Ca6RhPt (P-31c), neutral Rh vacancy, 32-atom cell, from the pure elements
functional: HSE
remark: doubtful: it includes the strain energy of another functional's geometry
formation energy: 1.19 eV

hexagonal rhenium trioxide (10-10) surface (P6/mmm, no. 191), 6.2 Å thick film
functional: LDA
electronic density of states near the Fermi level (within about 0.2 eV): 0.331 states/eV per atom

rhombohedral strontium dithionate (R3, no. 146), ultrathin sheet, 4 monolayers
functional: HSE06+D3
remark: doubtful: the cells may differ in a second way, such as a distortion that only some of them made, so their differences needn't come from the stated change
calculated band gap E_g: 7.12 eV

tetragonal Bi8Ni3Ca4 (P-4m2, no. 115), v_Ni (q = 0) (site 3 of 3), 30-atom supercell, referenced to the pure elements
functional: LDA
remark: doubtful: it includes the strain energy of another functional's geometry
formation energy: 0.13 eV

hexagonal Ti5Ge3 (P6_3/mcm, no. 193), Pt_Ti (8-fold site), sublattice concentration 1/20
functional: TM
remark: doubtful: it includes the strain energy of another functional's geometry
substitution energy E_sub: 0.97 eV

Ru3AuAl4 (Pmmm), Ga substituting for Al (next to 6 Al and 8 Ru), 1 in 16
functional: GGA-PBEsol
electronic density of states near the Fermi level (within about 0.4 eV): 0.289 states/eV per atom

orthorhombic MoTi5 (Cmmm, no. 65)
functional: HSE
electronic density of states near the Fermi level (within about 0.4 eV): 0.797 states/eV per atom

LiMnIrO6 (P312), (11-20) surface, 7.5 Å film
functional: r2SCAN+rVV10
remark: doubtful
max. atomic spin moment m_s: 2.541 Bohr magnetons

AgRh3Ni5 (Fmm2)
functional: HSE
electronic density of states near the Fermi level (within about 0.4 eV): 0.442 states/eV per atom
DOS spin polarization near E_F: -44.11 %
max. atomic spin moment m_s: 1.104 Bohr magnetons

tolovkite (IrSbS) (P213)
functional: MS2
remark: doubtful
electron band mass: 0.88 m0

CaYO2Cl (C2/m), S substituting for Cl, 1 in 6
functional: GGA-PBEsol
substitution energy E_sub: 3.14 eV

rhombohedral TlRbI2 (11-20) surface (R3m, no. 160), 12.3 Å thick film
functional: TASK
valence band maximum below the vacuum level: 5.40 eV

orthorhombic Ga3In2AsSb4 (100) surface (Imm2, no. 44), 6.6 Å thick film
functional: r2SCAN+SOC
remark: doubtful: it includes the strain energy of another functional's geometry
E_surf: 0.53 J/m^2

Ru2WTa3, film, in (101) orientation,, approx. thickness: 9 Å, orientation: {310} (parent cubic basis), substitution: Pt for outermost Ru
functional: r²SCAN
electronic density of states near the Fermi level (within about 0.2 eV): 0.751 states/eV per atom

Ca2Pt7GaP3 (I-4m2), neutral Ga-on-Pt antisite (site 1 of 4), 26-atom cell
functional: r2SCAN+D3(BJ)-ATM
electronic density of states near the Fermi level (within about 0.4 eV): 0.341 states/eV per atom

FeN2 (Pnnm), (010) surface, 4.6 Å film
functional: r²SCAN
average distance from each atom to its closest neighbor: 1.422 angstrom
vertical distance between the film's topmost and bottommost nuclei: 3.705 angstrom
closest atom–atom distance: 1.221 angstrom

tetragonal WTiN (110) surface (I4_1md, no. 109), 7.4 Å thick film
functional: GGA-PBEsol
electron work function: 3.66 eV

tetragonal Pt2WTiSi4 (P4/mmm, no. 123), Nb_Ti, sublattice concentration 1/4
functional: r²SCAN
electronic density of states near the Fermi level (within about 0.4 eV): 0.445 states/eV per atom

anti-CdI2-type dititanium oxide, N_O, N doping level: 25%
functional: vdW-DF-cx
remark: doubtful: the average over energy may be far from the value at the Fermi level itself, and can even change the other way
electronic density of states near the Fermi level (within about 0.4 eV): 0.514 states/eV per atom

triclinic antimony trisulfide (P-1, no. 2), ultrathin sheet, 2 monolayers
functional: LDA
electron band mass: 0.68 m0

tetragonal SnFr2I4 (I4/mmm, no. 139)
functional: r2SCAN+SOC
directional harmonic mean hole mass ⟨1/m_h*⟩⁻¹: 0.143 m0

rhombohedral AuMg2Ba (11-20) surface (R3m, no. 160), 4.8 Å thick film
functional: GGA-PBEsol
E_surf: 0.59 J/m^2

orthorhombic AgLiCs2Br2Cl2 (Pmm2, no. 25)
functional: GGA-PBEsol
cell volume per atom: 31.1 Å3/atom

tetragonal Ni2MgSi2 (I4/mmm, no. 139)
functional: MACE-MPA-0 (machine-learned potential)
lowest optical phonon frequency at Γ (imaginary shown as negative): 125.5 1/cm